a-Al₂O₃ between two W(110) contacts (6.2 extra O/nm²), Al atom (bonded to 4 O at 1.69 to 1.81 Å; 5.4 Å into the amorphous Al2O3 from the electrode's outer plane) in a stack / r²SCAN ΔSCF (remark: atoms' shifts narrowly missed their lab check; one small model of the interface; the stack has a lower, rebuilt form; the oxide's binding energies are probably too high) / Al 2p BE (vs. E_F, calibrated to one measured line): 74.99 eV
TaN(001)/amorphous Al₂O₃/TaN(001) with an excess of 4.8 O atoms nm⁻², Al atom (bonded to 5 O at 1.74 to 2.14 Å; 5.4 Å into the amorphous Al2O3 from the electrode's outer plane) in a stack / PBEsol ΔSCF on r²SCAN geometries (remark: atoms' shifts narrowly missed their lab check; one small model of the interface; the stack has a lower, rebuilt form; the oxide's binding energies are probably too high) / Al 2p BE (vs. E_F, calibrated to one measured line): 75.91 eV
amorphous HfO2 between Ti3AlC(001) electrodes, Al atom (bonded to 12 Ti at 2.84 to 3.14 Å; 4.1 Å into the electrode from the electrode's outer plane) in a stack / PBEsol ΔSCF on r²SCAN geometries (remark: atoms' shifts narrowly missed their lab check; one small model of the interface; the stack's own moments are left out) / Al 2p BE (vs. E_F, calibrated to one measured line): 72.45 eV
a-Al₂O₃ between two Mo(110) contacts (6.2 extra O/nm²), Al atom (bonded to 4 O at 1.77 to 1.79 Å; 3.2 Å into the amorphous Al2O3 from the electrode's outer plane) in a stack / r²SCAN ΔSCF (remark: atoms' shifts narrowly missed their lab check; one small model of the interface; the stack has a lower, rebuilt form; the oxide's binding energies are probably too high) / Al 2p BE (vs. E_F, calibrated to one measured line): 75.51 eV
amorphous Al2O3 between Pt(111) electrodes, Al atom (bonded to 3 O at 1.80 to 1.86 Å and 2 Pt at 2.45 to 2.83 Å; 2.2 Å into the amorphous Al2O3 from the electrode's outer plane) in a stack / PBEsol ΔSCF on r²SCAN geometries (remark: atoms' shifts narrowly missed their lab check; one small model of the interface; the oxide's binding energies are probably too high) / Al 2p BE (vs. E_F, calibrated to one measured line): 73.72 eV
TiN(001)/amorphous Al₂O₃/TiN(001) with an excess of 5.2 O atoms nm⁻², Al atom (bonded to 4 O at 1.72 to 1.92 Å; 2.7 Å from the defect's centre; 5.3 Å into the amorphous Al2O3 from the electrode's outer plane) at an O vacancy (3.8 Å into the amorphous Al2O3 from the electrode's outer plane) in a stack / LAK ΔSCF on r²SCAN geometries (remark: atoms' shifts narrowly missed their lab check; one small model of the interface; the stack has a lower, rebuilt form; the oxide's binding energies are probably too high) / Al 2p BE (vs. E_F, calibrated to one measured line): 75.26 eV
TiN(001)/amorphous HfO₂/TiN(001) with an excess of 5.2 O atoms nm⁻², added Al atom (bonded to 5 O at 1.76 to 1.92 Å; 3.1 Å into the amorphous HfO2 from the electrode's outer plane) at Al on Hf's site (3.1 Å into the amorphous HfO2 from the electrode's outer plane) in a stack / r²SCAN ΔSCF (remark: atoms' shifts narrowly missed their lab check; one small model of the interface; the stack has a lower, rebuilt form; includes a wider rearrangement of the stack; the oxide's binding energies are probably too high) / Al 2p BE (vs. E_F, calibrated to one measured line): 73.95 eV